First-principles data

clean GaP(110), etch step *GaCl + HCl(g) → *GaCl-Cl + H (on 1 P), where Cl is shared with Ga (HCl splitting its H-Cl bond; once the site has reacted with 1 HCl), cell area 1.25 nm² by HSE06-D3(BJ)//r2SCAN+rVV10 (remark: not checked against measurements; a higher saddle may lie on the way; the saddle covers only a later part of the step; the saddle covers only part of the step) => Eb,rev 0.02 eV
Si dangling bond bonded to two Si atoms and one O atom near the SiO2/strained Si0.75Ge0.25(001) interface, Si0.75Ge0.25 at the in-plane lattice constant of Si, 0.7 Å into the Si0.75Ge0.25 from interface 2, total charge +1, reaction: Si-F → bare Si + F in a nearby bond by HSE06 (remark: one path at one site in one model; more than one step, with one saddle converged; not checked against measurements) => ETS − EFS 1.28 eV
clean (10-10) face of ZnO in the wurtzite structure, etch step SF4(g) → F (on 2 Zn) + SF3 (on 1 O) (SF4 breaking its S-F bond), in-plane cell area of 1.34 nm² by r2SCAN+rVV10 (remark: not checked against measurements; a barrierless path may exist; the path starts from an adduct; the saddle covers only a later part of the step; the saddle covers only part of the step) => Ea (reverse) 0.06 eV
SnF4(001), ligand transfer F* + Sn(acac)2 → acac* + SnF(acac), which hands acac to a top Sn atom (originally bonded to 6 F), 1.65 nm² cell by RPBE//r2SCAN+rVV10 (remark: r2SCAN+rVV10 missed its lab check on barriers; a higher saddle may lie on the way; the saddle covers only a later part of the step; the saddle covers only part of the step) => ETS − E_products(ads) 0.12 eV
adsorbate-free anatase TiO2(001), etch step CH3F(g) → CH3 (on 1 O) + F (on 1 Ti), with the surface's Ti-O parted (CH3F breaking its C-F bond), cell area 1.28 nm² by ωB97M-V//r2SCAN+rVV10 (remark: not checked against measurements; a higher saddle may lie on the way; the saddle covers only a later part of the step; the saddle covers only part of the step; the surface is metastable, as it has a lower form) => Eb,rev 3.17 eV
fluorinated m-ZrO2 (-111) surface with 18.0 F per nm², etch step HBr(g) → Br (on 1 Zr) + H (on 1 O), with the surface's Zr-F and Zr-F formed, and O-Zr and Zr-F parted (HBr splitting its H-Br bond, starting over Zr and O), in-plane cell area of 1.33 nm² by HSE06-D3(BJ)//r2SCAN+rVV10 (remark: not checked against measurements; a higher saddle may lie on the way; a lower path may exist; the saddle covers only a later part of the step; the saddle covers only part of the step; the surface is metastable, as it has a lower form) => Ea (reverse) 0.14 eV
Si• with Ge, O and Si back bonds near the interface of HfO2/SiO2 on Si0.5Ge0.5(001) coherently strained to Si, 0.4 Å into the Si0.5Ge0.5 from interface 4, the lower (001) face of Si0.5Ge0.5 against SiO2, total charge 0, reaction: Si• + H2O → Si-OH + H by HSE06 (remark: one path at one site in one model; the released atom ends up bonded, not free; not checked against measurements) => ETS − EFS 1.61 eV
GaN (0001) face bearing NH3 on one in four first-layer Ga atoms and NH2 on all the others, etch step *Ga + *NH2 + HI(g) → *Ga-I + NH3(g) (HI turning NH2 into NH3), cell area 1.05 nm² by ωB97M-V//r2SCAN+rVV10 (remark: not checked against measurements; a higher saddle may lie on the way; the polar slab has an unscreened field; the saddle covers only a later part of the step; the saddle covers only part of the step; the saddle may be that of another motion) => ETS − E_products(ads) 0.83 eV
trivalent Si center back-bonded to two Si atoms and one O atom near the Si(001)/HfSiO4 interface, 0.7 Å into the Si from interface 1, the upper (001) face of Si against HfSiO4, total charge -1, reaction: Si-H → H in one of that atom's back bonds by HISS (remark: one path at one site in one model; the end is hardly a minimum; a carrier stays in the bands, so the reacting atoms have another charge; the same calculation in HSE06 missed its lab check) => ETS − EFS 0.07 eV, EFS − EIS 2.15 eV
SiO2 on fully strained Si0.5Ge0.5(001) (a∥ = a_Si), Si dangling bond (backed by two Si and one Ge, a centre of the Pb family) near the interface, 0.9 Å into the Si0.5Ge0.5 from interface 1, total charge 0, reaction: Si• + HCl → Si-Cl + H by LC-ωPBE (remark: one path at one site in one model; a route with other bond changes is lower; the released atom ends up bonded, not free; the products have a lower arrangement; not checked against measurements) => ETS − EFS 1.11 eV
Si(110), with one F on each top Si atom, etch step (*Si)(*SiF)SiF2 + F2(g) → (*Si)SiF3 + *SiF2 (F2 breaking the Si-Si chain bond; once the site has reacted with 1 F2), 1.25 nm² cell by r2SCAN+rVV10 (remark: this method missed its lab check on barriers; a ligand bridges two atoms, which the equation doesn't show; a lower path may exist; for an etchant aimed at that atom, though a free one may go elsewhere; the molecule's second half may instead land elsewhere or escape) => Ea (reverse) 7.08 eV
an O vacancy near the interface of Al2O3 on GaN(0001), 2.9 Å into the amorphous Al2O3 from interface 2, the N face, (000-1), of GaN against Al2O3, total charge +1, reaction: H in the O vacancy → the vacancy + H on a nearby anion by HISS (remark: one path at one site in one model; the products have a lower arrangement; not checked against measurements) => ETS − EFS 0.62 eV, EFS − EIS 2.02 eV
Ge(110), with one F on each top Ge atom, etch step (*Ge)GeF3 + H2O(g) → *GeH + GeF3(OH)(g) (H2O breaking the last Ge-Ge back bond; once the site has reacted with 2 F2), 1.36 nm² cell by HSE06-D3(BJ)//r2SCAN+rVV10 with a ωB97M-V cluster correction (remark: r2SCAN+rVV10 missed its lab check on barriers; a higher saddle may lie on the way; may include the relief of strain in an etched pit; other bonds change too; the saddle covers only a later part of the step; the saddle covers only part of the step) => transition-state energy relative to the adsorbed products 1.07 eV
β-Si3N4(0001) (F: 6.0 nm⁻², NH: 6.0 nm⁻²), etch step (*N)2(*NH)SiF + HCl(g) → (*N)(*NH)SiClF + *NH (HCl breaking the Si-N back bond (to *N)), in-plane cell area of 1.50 nm² by HSE06-D3(BJ)//r2SCAN+rVV10 with a ωB97M-V cluster correction (remark: r2SCAN+rVV10 missed its lab check on barriers; a higher saddle may lie on the way; the saddle covers only a later part of the step; the saddle covers only part of the step) => Ea (reverse) 0.07 eV
(10-10) face of α-quartz SiO2 carrying 7.6 vicinal silanol groups per nm², etch step (*O)SiF3 + HF(g) + H2O(g) → *OH + H2O(g) + SiF4(g) (HF breaking the last Si-O back bond, with H2O as the proton's relay; once the site has reacted with 2 HF), in-plane cell area of 1.31 nm² by r2SCAN+rVV10 (remark: this method missed its lab check on barriers; a higher saddle may lie on the way; a lower path may exist; the saddle covers only a later part of the step; the saddle covers only part of the step) => transition-state energy relative to the adsorbed products 0.76 eV
m-HfO2(-111) (clean), reaction Hf(NEtMe)4 → Hf(NEtMe)3* + NEtMe* (dissociative adsorption), surface supercell of 1.31 nm² by ωB97M-V//r2SCAN+rVV10 (remark: r2SCAN+rVV10 missed its lab check on barriers; a higher saddle may lie on the way; a lower path may exist; crowded by its periodic images; the saddle covers only a later part of the step; the saddle covers only part of the step) => energy barrier of the reverse step 0.56 eV
clean cobalt (0001) surface, reaction MoF6 → MoF5* + F* (dissociative adsorption), surface supercell of 0.84 nm² by r2SCAN+rVV10 (remark: this method missed its lab check on barriers; a higher saddle may lie on the way; the saddle covers only a later part of the step; the saddle covers only part of the step) => energy barrier of the reverse step 0.21 eV
regular Hf–O bond near the interface between amorphous SiO2 and amorphous HfO2 on top of it, 2.1 Å into the amorphous HfO2 from interface 1, total charge 0, reaction: among the atoms of Hf-O + NH3, a step that breaks Hf-O, Hf-O, Hf-O, Hf-O, Hf-O, Hf-O, Hf-O and N-H and forms Hf-O, Hf-N, Hf-O and O-H by RPBE (remark: one path at one site in one model; a more direct path may be much lower; an end point may not be fully relaxed; the climb out of an intermediate well exceeds this barrier; more than one step, with one saddle converged; not checked against measurements) => ETS − EFS 0.02 eV
•Si≡C3 defect near the SiO2/4H-SiC(11-20) interface, 0.8 Å into the 4H-SiC from interface 1, total charge 0, reaction: Si-H + H2O → Si-OH + H2 by r²SCAN (remark: one path at one site in one model; more than one step, with one saddle converged; the products have a lower arrangement; not checked against measurements) => ETS − EFS 0.40 eV
RuAl(110) with 9.0 F per nm² on its terrace, etch step *RuF3 + *F → RuF4(g) (the Ru is an adatom, and takes F from the terrace), cell area 1.00 nm² by RPBE//r2SCAN+rVV10 (remark: not checked against measurements; includes a rearrangement of the surface; its electronic state is in doubt; other bonds change too; r2SCAN+rVV10's magnetism here may be an artefact; the saddle may be that of another motion) => ETS − E_products(ads) 0.17 eV
Si dangling bond back-bonded to three O atoms near the Si(001)/SiO2 interface, model 2, 2.6 Å into the amorphous SiO2 from interface 1, total charge +1, reaction: Si-H → bare Si + H on a nearby anion by HISS (remark: one path at one site in one model; the products have a lower arrangement; the same calculation in HSE06 missed its lab check) => ETS − EFS 0.99 eV
near-interfacial V_O in an amorphous ZrO2/Al2O3 bilayer, both layers amorphous, 5.2 Å into the amorphous Al2O3 from interface 1, total charge +2, reaction: H in the O vacancy + H on a nearby anion → the vacancy + H2 by HISS (remark: one path at one site in one model; the vacancy has moved by the end; the end differs between HSE06 and r2SCAN; not checked against measurements) => ETS − EFS 3.10 eV, EFS − EIS -2.00 eV
H-covered AlN(0001), reaction N2H4(g) + H* → N2H3* + H2(g) (exchange with a surface group; the molecule's H atom bonds to the surface group's H atom, and the rest of the molecule stays on the surface) at a surface Al atom, 3/4 of top-layer atoms capped by H, 1.00 nm² supercell by r2SCAN+rVV10 (remark: not checked against measurements; other bonds change too) => transition-state energy relative to the adsorbed products 0.61 eV
LiF(100), ligand transfer F* + Hacac → acac* + HF, which hands acac to a top Li atom (originally bonded to 5 F), 1.18 nm² cell by r2SCAN+rVV10 (remark: this method missed its lab check on barriers; a higher saddle may lie on the way; a lower path may exist; other bonds change too; the barrier may be largely the molecule's release from another site; the saddle may be that of another motion) => ETS − E_products(ads) 0.25 eV
dangling bond on an N atom bonded to two Si, near the Si2N2O–Si(001) interface, 4.7 Å into the amorphous Si2N2O from interface 2, total charge 0, reaction: N• + H2 → N-H + H by HISS (remark: one path at one site in one model; the released atom ends up bonded, not free; not checked against measurements) => ETS − EFS 1.08 eV
otherwise H-terminated Si(110), reaction AsH2* + H* → AsH* + H2(g) (elimination from an adsorbed fragment; the group's H leaves with the other site's H) at two bonded surface atoms (Ge-AsH2 and Ge-H), simulation cell of area 1.25 nm² by rev-vdW-DF2//r2SCAN+rVV10 (remark: not checked against measurements; its electronic state is in doubt; the path's product lies well above the lowest) => transition-state energy relative to the adsorbed products -0.07 eV
rutile SnO2(110), hydroxylated with 4.7 terminal OH/nm² and 4.7 bridging OH/nm², reaction O-In(acac)2* + H2O → O-In(OH)(acac)* + Hacac (co-reactant's ligand exchange; following O-H* + In(acac)3 → O-In(acac)2* + Hacac; the grafted In is bonded to one O and one OH of the surface), surface supercell of 1.29 nm² by r2SCAN+rVV10 (remark: this method missed its lab check on barriers; a higher saddle may lie on the way; other bonds change too; sensitive to the slab's thickness) => barrier for the back reaction of the adsorbed products 0.53 eV, overall kinetic barrier for reaction and desorption (largest cumulative climb between any state and a later one) 1.37 eV
vacant O site near the amorphous HfO2/monolayer WSe2 interface, 6.3 Å into the amorphous HfO2 from interface 1, total charge 0, reaction: among the atoms of the O vacancy + H2, a step that breaks Hf-O, Hf-O, Hf-O and Hf-H and forms Hf-H and Hf-O by RPBE (remark: one path at one site in one model; a more direct path may be much lower; the H2 is bound to the site; a doubtful saddle; no saddle lies above both ends; more than one step, with one saddle converged; not checked against measurements) => ETS − EFS 1.48 eV
hydroxylated h-La2O3(0001) with 10.0 OH/nm², reaction O-Hf(NMe2)3* + H2O → O-Hf(NMe2)2(OH)* + HNMe2 (co-reactant's ligand exchange; following O-H* + Hf(NMe2)4 → O-Hf(NMe2)3* + HNMe2; the grafted Hf is bonded to one O and two OH of the surface), surface supercell of 1.20 nm² by HSE06-D3(BJ)//r2SCAN+rVV10 (remark: r2SCAN+rVV10 missed its lab check on barriers; a higher saddle may lie on the way; the saddle covers only a later part of the step; the saddle covers only part of the step) => barrier for the back reaction of the adsorbed products -0.01 eV
Ga dangling bond back-bonded to three As atoms near the HfO2/GaAs(110) interface, 1.0 Å into the GaAs from interface 2, the lower (110) face of GaAs against HfO2, total charge 0, reaction: Ga• + NH3 → Ga-NH2 + H by HSE06 (remark: one path at one site in one model; the released atom ends up bonded, not free; not checked against measurements) => ETS − EFS 0.99 eV
near-interface As dangling bond back-bonded to one Al, one Ga and one In in Al2O3/As-terminated In0.5Ga0.5As(001), 1.1 Å into the In0.5Ga0.5As from interface 1, the upper As-terminated (001) face of In0.5Ga0.5As against Al2O3, total charge 0, reaction: As-H + H2O → As-OH + H2 by r2SCAN+rVV10 (remark: one path at one site in one model; an end point may not be fully relaxed; may include a change elsewhere in the stack; more than one step, with one saddle converged; the path dips below its end; not checked against measurements) => ETS − EFS 0.61 eV
ordinary near-interface As–As bond in Al2O3/GaAs(001) (As-terminated substrate), 1.5 Å into the GaAs from interface 2, the lower As-terminated (001) face of GaAs against Al2O3, total charge +1, reaction: among the atoms of As-H-As, a step that breaks As-H, As-As and O-Al and forms As-As, As-Al and O-H by HISS (remark: one path at one site in one model; a more direct path may be much lower; an end point may not be fully relaxed; more than one step, with one saddle converged; the products have a lower arrangement; not checked against measurements) => ETS − EFS 0.62 eV